Calculations on monoclinic In3AsS3 (Cm) with r2SCAN and r2SCAN+rVV10 (remark: signs depend on the cell's orientation) yield a Pockels coefficient (r42) of 6.71 pm/V, a Pockels coefficient (r11) of -3.69 pm/V, a Pockels coefficient (r23) of 2.67 pm/V, a Pockels coefficient (r62) of -2.00 pm/V, a Pockels coefficient (r53) of 1.89 pm/V and a Pockels coefficient (r51) of -1.73 pm/V. Calculations on triclinic Sr6Bi2O11 (P1) with r2SCAN (remark: signs depend on the cell's orientation) yield a Pockels coefficient (r61) of -0.18 pm/V, a Pockels coefficient (r51) of -0.17 pm/V, a Pockels coefficient (r12) of -0.17 pm/V, a Pockels coefficient (r62) of 0.16 pm/V, a Pockels coefficient (r33) of -0.06 pm/V and a Pockels coefficient (r52) of 0.06 pm/V. Calculations on monoclinic InAlTe3 (Cc) with r2SCAN and r2SCAN+rVV10 (remark: signs depend on the cell's orientation) yield a Pockels coefficient (r13) of -3.62 pm/V, a Pockels coefficient (r51) of -2.87 pm/V, a Pockels coefficient (r31) of 0.23 pm/V and a Pockels coefficient (r53) of 0.03 pm/V. Calculations on tetragonal La5InS8 (I-4) with r2SCAN (remark: signs depend on the cell's orientation) yield a Pockels coefficient (r63) of -0.84 pm/V, a Pockels coefficient (r51) of -0.66 pm/V, a Pockels coefficient (r41) of -0.32 pm/V and a Pockels coefficient (r13) of 0.04 pm/V.